Simulation summary

Q: What does HSE06 on r2SCAN geometries give for an O atom (bonded to 1 In, 1 Ga and 1 Zn at 1.88 to 2.05 Å) in amorphous InGaZnO4 of low density (5.53 g/cm³) (defect-free, quenched sample 7) (remark: such values missed their lab check; a learned potential made the glass; the sign means little, as η is near 1)?
A: The ¹⁷O NMR quadrupolar coupling parameter C_Q is -4.91 MHz.